Simulation summary

1. clean ruthenium (0001) surface, reaction Ru(EtCp)2 → C14H17Ru* + H* (by C-H scission; Ru(EtCp)2 = bis(ethylcyclopentadienyl)ruthenium) at a full inhibitor layer of (dimethylamino)dimethyl(octyl)silane (bound by SiMe2(nOct)(NMe2) → SiC12H28N* + ½ H2; 1.9 per nm²), slab cell with a surface area of 1.57 nm²: r2SCAN+rVV10 transition-state C–H distance (reacting atoms) 1.53 Å, transition-state H–Ru distance (reacting atoms) 1.65 Å, transition-state C–Ru distance (reacting atoms) 2.83 Å
2. clean tungsten (110) surface, bis(cyclopentadienyl)dimethylhafnium adsorbed on a full inhibitor layer of aniline (bound by aniline → C6H6N* + ½ H2; 2.7 per nm²), slab cell with a surface area of 1.48 nm²: transition-state theory on r2SCAN+rVV10 (remark: not checked against measurements; its electronic state is in doubt; with estimated vibrations) Arrhenius activation energy E$_{a}$,des for desorption of the intact molecule, T = 250 °C 0.74 eV, log₁₀ of the Arrhenius prefactor for desorption of the intact molecule, in s⁻¹, at 250 °C 17.8, log10 of the rate coefficient for molecular desorption in s⁻¹ at 150 °C 9.0, log10 of the rate coefficient for molecular desorption in s⁻¹ at 250 °C 10.7, log10 of the rate coefficient for molecular desorption in s⁻¹ at 350 °C 11.8
3. amorphous SiO$_{2}$ film surface with an areal OH density of 4.1/nm², MoO2Cl2 adsorbed on a full inhibitor layer of (dimethylamino)dimethyl(3,3,3-trifluoropropyl)silane (bound by SiMe2(C2H4CF3)(NMe2) + H* → SiC5H10F3* + C2H7N; 2.1 per nm²), less one molecule per cell,, at a gas pressure of 10 Pa, in a 1.45 nm² simulation cell: transition-state theory on optB88-vdW//r2SCAN+rVV10 (remark: not checked against measurements; one patch of a glass that a learned potential made; the slab has a lower form; with estimated vibrations) log10(θ) at adsorption-desorption equilibrium for the intact molecule, 400 °C, reactions ignored -8.3
4. amorphous HfO$_{2}$ film surface with an areal OH density of 6.7/nm², reaction [C2H5O]* + Hf(MeCp)2Me(OMe) → Me* + [C2H5O]Hf(MeCp)2(OMe) (Hf(MeCp)2Me(OMe) = methoxo(methyl)bis(methylcyclopentadienyl)hafnium) at a full inhibitor layer of ethanol (bound by EtOH + OH* → C2H5O* + H2O; 5.9 per nm²), at a gas pressure of 10 Pa, in a 1.19 nm² simulation cell: transition-state theory on rev-vdW-DF2//r2SCAN+rVV10 (remark: not checked against measurements; a higher saddle may lie on the way; one patch of a glass that a learned potential made; with estimated vibrations) log10 of the first-order rate constant for reaction of the adsorbed species, in s⁻¹, at 250 °C -23.5
5. clean copper (111) surface, tetrakis(dimethylamido)hafnium adsorbed on a full inhibitor layer of octylphosphonic acid (bound by OctPO3H2 → PC8H18O3* + ½ H2; 5.4 per nm²), less one molecule per cell,, slab cell with a surface area of 1.48 nm²: r2SCAN+rVV10 (remark: the reference layer relaxed to a lower form) interatomic distance of the closest molecule–inhibitor hydrogen–hydrogen pair 2.26 Å, vertical position of the precursor's Hf atom relative to the topmost non-hydrogen atom of the unperturbed layer, positive above 3.6 Å, net Bader charge on the adsorbed molecule 0.01 e
6. TiN(111), with a full layer of O in the places of the next N, and H on one O in three, reaction Mo(PhEt)2 → MoC8H10(H)* + C8H10* (addition of the surface's O-H to its PhEt ligand and its Mo, with what it took from the surface in brackets, in which further bonds part too; Mo(PhEt)2 = bis(ethylbenzene)molybdenum), 1.62 nm² cell: rev-vdW-DF2//r2SCAN+rVV10 (remark: not checked against measurements) reaction energy from the separated reactants to the adsorbed products, with the surface annealed -1.25 eV